Calculated properties

compound & space group & functional & remark & surface energy [J/m²] \\
\hline
Ta35WN18(1-10) surface & P1 & DFT-r2SCAN & - & 2.87 \\
GeS2(101) surface & I-42d & DFT-r2SCAN & may be polar & 0.23 \\
Mg6Cd6Sn12BiP23(101) surface & P1 & DFT-r2SCAN & may be polar & 0.75 \\
CsB2C4N(100) surface & Amm2 & DFT-r2SCAN & - & 0.26 \\